Computed values

We ran HSE06 on interstitial Al in rhombohedral GeTe (remark: a lower state may be missing; the guest may have taken a host atom's site; this method missed its lab check) and found that its minimum stable charge q_min is -1 e.
When MgCp2 adsorbed on bare TiN(100) (coverage 0.86 × 10¹⁴ cm⁻², molecular state) is calculated with rev-vdW-DF2 (remark: the same calculation in r2SCAN+rVV10 missed its lab check; partly dissociated, with a bond stretched by over 18%), the energy of adsorption, negative when adsorption is favorable is -0.88 eV.
We ran HSE06 on r2SCAN+rVV10 geometries on a BaTiO3-based perovskite alloy with 1 Zn on the Ti sublattice and 2 La on the Ba sublattice per 8 formula units (most stable ordering identified (Cm), optimized at zero stress) (remark: not checked against measurements) and found that its calculated band gap is 3.52 eV.
When the Si2H6 adsorbate on the Si termination of HfSi(210) (axis convention b < c < a) is calculated with rev-vdW-DF2 (remark: this method missed its lab check; an adsorbate has partly split), the Ead (negative = bound) is -2.05 eV and the ΔEf [SiH4(g)/H2(g) reference] is -1.94 eV.